DFT results

amorphous Al2O3 on amorphous InGa3Zn2O8, O atom (bonded to 1 H at 0.99 Å, 1 Al at 1.79 Å and 1 Ga at 2.04 Å; bonded to the added H; 0.8 Å into the amorphous InGa3Zn2O8 from the interface) at interstitial H (charge +1; 1.6 Å into the amorphous InGa3Zn2O8 from the interface) in a stack | PBEsol ΔSCF on HSE06 geometries (remark: atoms' shifts narrowly missed their lab check; one small model of the interface) | E_B − ⟨E_B⟩ for O 1s (average taken inside the amorphous InGa₃Zn₂O₈ without the defect) 1.27 eV | initial-state O 1s CLS vs. the mean line of the defect-free a-InGa₃Zn₂O₈ interior 0.33 eV | final-state shift ΔE_FS(O 1s) vs. the mean line inside a-InGa₃Zn₂O₈ without the defect 0.94 eV
transition state of the gas-phase abstraction Sb(N(CH3)2)3 + H → Sb(CH3NCH2)(N(CH3)2)2 + H2, on the doublet surface | ωB97X-D3(BJ) | interatomic distance R(C-H) of the cleaving bond 1.26 Å | C–H Mayer BO (bond being broken) 0.62 | d(H–H) of the forming bond 1.08 Å | Mayer bond order for the newly forming hydrogen–hydrogen bond 0.34
threefold-coordinated Si atom with one dangling bond and three O neighbours, near the interface between SiO₂ and Si₀.₅Ge₀.₅(001) strained to the Si lattice, 3.6 Å into the amorphous SiO2 from interface 2, total charge 0, reaction: Si-H + H2O → Si-OH + H2 | r2SCAN+rVV10 (remark: one path at one site in one model; an end point may not be fully relaxed; the products have a lower arrangement; not checked against measurements) | reverse reaction barrier 2.00 eV | reaction energy (negative = exothermic) -0.50 eV
Pca2_1 Hf₀.₅Zr₀.₅O₂ (011) slab in vacuum (4 cation layers), polar axis c, Hf and Zr in alternate planes, 1×2 cell, with 1 × (O²⁻ added on the positive face and O²⁻ taken off on the negative face) per 75 Å² cell, faces named by its polarization as cut | LDA on r2SCAN+rVV10 geometries (remark: not checked against measurements; the film left that phase as it relaxed, and what it became depends on the search; the bare film is only metastable) | reaction energy per pair of charges placed on the surfaces, relative to the clean slab (negative if favourable) -3.098 eV
amorphous Ga₂O₃ (a-Ga₂O₃), O atom (neighbours Ga at 1.82 Å (which has 4 O), Ga at 1.86 Å (4 O), Ga at 2.13 Å (5 O); 3.87 Å from the defect) at an O vacancy holding one H (charge -1; as H on metal; the missing O was bonded to 3 Ga; nearest metals Ga at 1.7 Å, Ga at 1.9 Å, Ga at 2.1 Å, Ga at 3.1 Å and Ga at 3.3 Å) | r2SCAN meta-GGA (remark: not checked against measurements; a learned potential made the glass; metals trap two of the electrons; includes a lasting rearrangement of the glass; without the cell's charged background, about 0.2 eV higher per unit of positive charge; with the core hole its sign may differ) | initial-state O 1s binding energy relative to the average for oxygen in the defect-free film 0.09 eV | defect-induced initial-state shift in the O 1s binding energy of the same atom 0.36 eV
bixbyite In2O3 in Ia-3, vacancy of In next to a vacancy of O, on the In site with 6 O neighbours at a mean 2.19 Å, net spin 1 μB at charge 0 and 0 μB at charge -1 | DD-r2SCAN (remark: one charge is never the lowest (negative U); the host also self-traps holes; such barriers missed their lab check, and real ones can be far lower) | E_b (Marcus), hole capture, q = -1 0.13 eV
non-crystalline In–Ga–Zn oxide with [In]:[Ga]:[Zn] = 4:1:1, In atom (bonded to 5 O and 1 H; to 6 O without the defect; 2.40 Å from the defect) at an O vacancy holding one H (charge +1; as H on metal; the missing O was bonded to 2 In and 1 Ga; nearest metals Ga at 1.7 Å, In at 2.4 Å, In at 2.6 Å, In at 3.3 Å and In at 3.6 Å) | r2SCAN meta-GGA (remark: such values missed their lab check, which had only other elements; a learned potential made the glass) | ¹¹⁵In C_Q 306 MHz | EFG asymmetry parameter η 0.10
gas-phase oxidative addition Rh(MeCp) + HBr → RhH(MeCp)Br | PBE0-D3(BJ)//ωB97X-D3(BJ) (remark: the same calculation in ωB97M-V missed its lab check on transition metals' reaction enthalpies) | ΔH_rxn at 298 K -223.4 kJ mol⁻¹
otherwise H-terminated Si(001)-2×1, band of the Si-Cl stretch of Cl bonded to Si (one mode per cell) at the reacting site before the step Cl* + H* → HCl(g) (with both atoms from the first of two neighbouring top atoms that aren't dimerised (SiH-Cl and GeH-H); each site atom also has an outer H), cell covering 2.4 square nanometres | rev-vdW-DF2 (remark: not checked against measurements) | IR intensity per cell from the dynamic dipole normal to the surface 22 km/mol
the reaction SiHBr* → SiH* + Br* on Mo(321) | harmonic transition-state theory on RPBE//rev-vdW-DF2 (remark: no saddle, as the path falls straight to the products) | log10 of the rate constant of the forward reaction in s⁻¹ at 200 °C 11.7 | log10 of the rate constant of the forward reaction in s⁻¹ at 300 °C 11.8 | log10 of the rate constant of the forward reaction in s⁻¹ at 400 °C 11.8 | log10 of the reverse reaction rate per site in s⁻¹ at unit coverages and 300 °C 1.5
OH-terminated α-cristobalite SiO₂(101) bearing 4.9 single Si–OH groups per square nanometer, Mn atom (in CHMnO2; bonded to O, and to 3 O of the surface) of the adsorbed product of the step O-Mn(EtCp)* + HCOOH → O-Mn(O2CH)* + EtCpH (earlier: Mn(EtCp)2 binds at O-H and loses EtCp as EtCpH), coverage = 0.61/nm2 | r2SCAN on r2SCAN+rVV10 geometries (remark: the product may have lower forms; less sure, as electrons probably drifted into a level that the hole pulls down) | net Bader charge of the core-ionized manganese atom, core-hole charge included 1.75 e | local spin moment m_s(Mn) with the core hole present 3.84 Bohr magnetons | ΔN_Bader of the adsorbate (core-hole state minus ground state, overestimates charge transfer) 0.57
the reaction CNH2* → NH2* + C* on Si/Ti-terminated Ti5Si3(0001) | optB88-vdW//rev-vdW-DF2 (remark: the same calculation in rev-vdW-DF2 missed its lab check; the program warned about an electronic state; a lower path, on which other bonds change too, may exist) | energy barrier for the surface reaction from the adsorbed initial state 1.16 eV